DFT results

[optB88-vdW//rev-vdW-DF2] *H2O → *OH + *H on the Al/Ru-terminated RuAl(110) facet (remark: the same calculation in rev-vdW-DF2 missed its lab check): activation energy from the adsorbed reactant = 0.55 eV, apparent activation barrier, referenced to the gas-phase reactant = 0.02 eV
[optB88-vdW//rev-vdW-DF2] TiSi2(111) surface reaction SiH3Cl* → SiH2Cl* + H* (C54 structure, Si-terminated slab, 5.9 at./nm² of preadsorbed I), 1.36 nm² of surface per periodic cell (remark: the same calculation in rev-vdW-DF2 missed its lab check on clean surfaces' barriers; the layer has a lower arrangement that the search missed; the saddle has no imaginary mode on a rigid slab; the surface itself rearranges; the layer rearranges into a higher form than its reference, and a lower one may exist): activation energy from the adsorbed reactant = 0.68 eV
[r²SCAN+rVV10//rev-vdW-DF2] reaction Ni(CH3C(O)CHC(CH2)O)* → Ni* + CH3C(O)CHC(CH2)O* on Ni/Si-terminated NiSi(010) (axes b < a < c) (remark: the same calculation in rev-vdW-DF2 missed its lab check): activation energy from the adsorbed reactant = 0.30 eV
[rev-vdW-DF2] F loss from WOF4* to give WOF3* and F* on the Si-terminated (112) facet of tetragonal-phase WSi2 already carrying 12.1 O adatoms per nm², 1.24 nm² of surface per periodic cell (remark: this method missed its lab check on clean surfaces' barriers; the surface itself rearranges; an adsorbed state may be short-lived; it may split as it lands; the barrier may be too high, as the path starts above the reactants' lowest state; the layer rearranges into a higher form than its reference, and a lower one may exist; may include a further rebuilding of the surface; DFT didn't follow the whole path; an earlier saddle may be higher): activation energy from the adsorbed reactant = 1.05 eV
[r²SCAN+rVV10//rev-vdW-DF2] CH3CH(CH3)OH* → CH3CH(CH3)O* + H* on Mo(110) precovered with 3.6 PF3/nm², 1.12 nm² of surface per periodic cell (remark: the same calculation in rev-vdW-DF2 missed its lab check on clean surfaces' barriers): activation energy from the adsorbed reactant = 0.35 eV, difference in gas-referenced transition-state energy between the covered and clean surfaces (covered − clean) = -0.21 eV
[RPBE//rev-vdW-DF2] reaction AlH2(MeCp)* → AlH2* + (MeCp)* on Al-terminated D023-ZrAl3(110): activation energy from the adsorbed reactant = 0.59 eV, apparent activation barrier, referenced to the gas-phase reactant = -0.96 eV
[rev-vdW-DF2] dissociation of adsorbed CH3N(C)CH2CHCH2 into adsorbed CH3N(C)CH2CCH2 and H on Ni(111) (remark: this method missed its lab check): activation energy from the adsorbed reactant = 0.68 eV
[rev-vdW-DF2] transfer of CH3CH(CH2)CH3 from adsorbed Al(CH3CH(CH2)CH3)F to the Al-terminated Ni2Al3(10-11) surface leaving adsorbed AlF (remark: this method missed its lab check): activation energy from the adsorbed reactant = 0.70 eV
[RPBE//rev-vdW-DF2] the reaction AlH(CH3)2* → Al(CH3)2* + H* on Al-terminated Al3Ti(110) precovered with 10.0 Cl per nm², 1.4 nm² cell (remark: the surface itself rearranges; an adsorbed state may be short-lived; the layer has a lower arrangement that the search missed; the barrier may be far too high, as the path may not begin at the reactant's lowest pose; the saddle has no imaginary mode on a rigid slab; may include a further rebuilding of the surface): activation energy from the adsorbed reactant = 0.25 eV
[rev-vdW-DF2] the reaction CH3C(O)2CHCO* → CH3C(CH)(O)O* + CO* on Ir(100) (remark: this method missed its lab check): activation energy from the adsorbed reactant = 0.80 eV
[RPBE//rev-vdW-DF2] H* elimination from adsorbed Ni(iPr-amd)2 to give Ni(CH3CH(CH2)NC(CH3)NCH(CH3)CH3)(iPr-amd)* on Al/Ni-terminated NiAl(110) precovered with 2.4 CH3/nm², 1.64 nm² cell, iPr-amd: N,N'-diisopropylacetamidinate (remark: DFT didn't follow the whole path; the reactant is unbound in this method, so this means little): activation energy from the adsorbed reactant = 1.17 eV
[rev-vdW-DF2] the reaction CH2CHCH2* → CH2CHCH* + H* on Pt(111) (remark: this method missed its lab check): activation energy from the adsorbed reactant = 0.84 eV
[RPBE//rev-vdW-DF2] the reaction Ni(CH2CHCH2)(Cp)* → Ni(CH2CHCH)(Cp)* + H* on Si-terminated NiSi2(111) precovered with 2.6 N(CH3)2 per nm², 1.15 nm² cell (remark: the reactant is unbound in this method, so this means little): activation energy from the adsorbed reactant = 1.40 eV
[RPBE//rev-vdW-DF2] the reaction SiHSiH* → 2 SiH* on Rh(100) (remark: an adsorbate has partly split): activation energy from the adsorbed reactant = 1.16 eV
[optB88-vdW//rev-vdW-DF2] the reaction NH3* → NH2* + H* on Al/Cu-terminated θ-CuAl2(101) (remark: the same calculation in rev-vdW-DF2 missed its lab check): activation energy from the adsorbed reactant = 0.94 eV, apparent activation barrier, referenced to the gas-phase reactant = 0.10 eV
[r²SCAN+rVV10//rev-vdW-DF2] SiH3CH3* → CH3* + SiH3* over CoSi(100) terminated by Co and Si, CH2CHCH2 precoverage 3.4 nm⁻², 1.17 nm² of surface per periodic cell (remark: the same calculation in rev-vdW-DF2 missed its lab check on clean surfaces' barriers; the layer rearranges into a higher form than its reference, and a lower one may exist; the slab's lower magnetic state isn't used): activation energy from the adsorbed reactant = 1.11 eV, activation energy of the reverse reaction from the separately adsorbed products = 0.90 eV, apparent activation barrier, referenced to the gas-phase reactant = 0.21 eV